Calculated properties

GGA-PBEsol gives Mg2TaN3 (space group C2/c) (+0.75% [010] uniaxial strain) a conduction-band effective mass of 0.57 m_0. r2SCAN-L gives ε-NbN a DOS within ~0.2 eV of E_F of 0.612 states/eV per atom. MS-PBEl gives Mg4Au3Al (space group R-3m) a calculated bandgap of 0.00 eV. TASK predicts that SiSe2 (space group Ibam) has a reflectivity R(λ = 589 nm) of 12.59 %, an optical constant n at 589 nm of 2.100, an absorption index k at 589 nm of 0.000, an optical constant n at 193 nm of 2.343 and an absorption index k at 193 nm of 1.061. r²SCAN gives TaSTe (space group F-43m) (in the unit cell of HfSTe) a calculated bandgap of 0.00 eV. mBJ predicts that CrAs2 (space group Pnn2) (under 10 GPa) has a largest single-site spin moment (m_max) of 2.202 μB. MN15 gives InGa3AsP3 (space group Amm2) a calculated minimum vertical band gap of 2.997 eV. BEEF-vdW predicts that Sn3VSe3Te5 (space group P3m1) (on the lattice of Mo3VSe3Te5) has a DOS within ~0.4 eV of E_F of 0.625 states/eV per atom, a spin polarisation near the Fermi level of -4.28 % and a largest single-site spin moment (m_max) of 0.780 μB.